{"compound": "4H SiC (000-1) slab with one H on every top C atom", "system": "recoil ejection of Si from the surface, kick along the outward normal to the Si atom, which has 4 Si-C bonds to the surface and lies 1.70 Å below the highest atom, 0.98 nm² cell at 0 K, one trajectory after a recoil of 17.81 eV", "method": "r2SCAN molecular dynamics", "peak pull-back force F_max(Si) [eV/Å]": 6.82, "Si rise at F_max [Å]": 0.63, "polar emission angle as the Si comes clear of the surface [degrees]": 23, "in-plane kinetic energy of Si on leaving the surface [eV]": 0.05, "slab KE as Si clears the surface [eV]": 2.35, "largest displacement of any substrate atom when the silicon atom breaks free of the surface [Å]": 1.61}